{"formula": "orthorhombic Sr₂Al₂O₅", "sg": "Pbca", "case": "gap: HSE06, wavelength: 589, thickness: 500", "xc": "r2SCAN with independent particles and HSE06's gap, at 589 nm", "sub-direct-gap refractive index n(589 nm)": 1.73, "refractive-index anisotropy Δn at 589 nm (when below the direct energy gap)": 0.019}
{"formula": "monoclinic Bi₂Te₄O₁₁", "sg": "C2/c", "case": "gap: HSE06, wavelength: 589, thickness: 500", "xc": "r2SCAN with independent particles and HSE06's gap, at 589 nm", "sub-direct-gap refractive index n(589 nm)": 2.23, "refractive-index anisotropy Δn at 589 nm (when below the direct energy gap)": 0.237}
{"formula": "Mg2ZnTe3", "sg": "Cc", "case": "gap: own, wavelength: 589, thickness: 500", "xc": "r2SCAN with independent particles and HSE06's gap, at 589 nm", "sub-direct-gap refractive index n(589 nm)": 2.59, "refractive-index anisotropy Δn at 589 nm (when below the direct energy gap)": 0.012}
{"formula": "2H-CuScO₂", "sg": "P6₃/mmc", "case": "gap: HSE06, wavelength: 589, thickness: 500", "xc": "r2SCAN with independent particles and HSE06's gap, at 589 nm", "sub-direct-gap refractive index n(589 nm)": 2.30, "refractive-index anisotropy Δn at 589 nm (when below the direct energy gap)": 0.205}
{"formula": "monoclinic CsSb₂F₇", "sg": "C2/c", "case": "gap: HSE06, wavelength: 589, thickness: 500", "xc": "r2SCAN with independent particles and HSE06's gap, at 589 nm", "sub-direct-gap refractive index n(589 nm)": 1.641, "refractive-index anisotropy Δn at 589 nm (when below the direct energy gap)": 0.072}
{"formula": "monoclinic Tm₂Te₄O₁₁", "sg": "C2/c", "case": "gap: own, wavelength: 589, thickness: 500", "xc": "r2SCAN with independent particles and r2SCANh's gap, at 589 nm", "remark": "4f levels left out", "sub-direct-gap refractive index n(589 nm)": 2.15, "refractive-index anisotropy Δn at 589 nm (when below the direct energy gap)": 0.263}
{"formula": "cubic spinel ZnGa₂O₄", "case": "gap: HSE06, wavelength: 589, thickness: 500", "xc": "r2SCAN with independent particles and HSE06's gap, at 589 nm", "sub-direct-gap refractive index n(589 nm)": 1.902, "refractive-index anisotropy Δn at 589 nm (when below the direct energy gap)": 0.000}